DFT results

BiSbTe3 (P3m1) (+1.5% uniaxial strain along [11-20]) was studied in rev-vdW-DF2, where its strain energy per atom equals 1.089 meV atom⁻¹ and its uniaxial tensile stress (negative in compression) equals 0.692 GPa.

Within PET-OMat-S+D3(BJ) (machine-learned potential), greenockite (cadmium monosulfide) is found to have a VRH shear modulus G of 15.85 GPa, a modulus of elasticity (Hill average) of 43.60 GPa, a Poisson's ratio from the Hill-averaged bulk and shear moduli of 0.376, an aggregate compressional wave velocity V<sub>P</sub> of 4.092 km s⁻¹, a polycrystalline transverse sound velocity of 1.825 km s⁻¹ and a θ<sub>D</sub> from the mean sound velocity of 209.1 K. Measurements on it find a shear modulus of 15 GPa (hexagonal, polycrystal, 293 K), a Young's modulus of 45 GPa, a Poisson's ratio of 0.38 (hexagonal, polycrystal, 293 K), a longitudinal speed of sound of 4.24 km/s (wurtzite), a transverse speed of sound of 1.84 km/s (wurtzite) and a Debye temperature of 219 K (wurtzite, 0 K).